- N at the Σ7 (321)[-111] symmetric tilt grain boundary in fcc Rh, most stable site, one solute atom per 0.81 nm²: r²SCAN smallest N-Rh spacing around the N solute 1.93 Å, N solute charge from Bader analysis -0.85 e, Voronoi volume of the N solute 9.6 Å3